{"compound": "RbLiRuF6 (rubidium lithium ruthenium fluoride)", "space_group": "P312, no. 149", "system": "(11-20) slab, film 5.3 angstroms in thickness", "method": "HSEsol", "remark": "doubtful: the run may have ended in a false, metastable or unconverged electronic or spin state", "calculated bandgap [eV]": 2.66}
{"compound": "Ni2AgSi (nickel silver silicide)", "system": "(110) surface slab, about 8 Å thick, orientation given in the ordered crystal's axes, with zinc in place of the outermost silver", "method": "SOGGA", "calculated bandgap [eV]": 0.00}
{"compound": "Cd5S4Se", "space_group": "R-3m", "system": "(11-20) surface, 3.8 Å film", "method": "r²SCAN", "calculated bandgap [eV]": 1.38}
{"compound": "CSi3", "space_group": "Cmme, no. 67", "method": "DFT-LDA", "calculated bandgap [eV]": 0.00}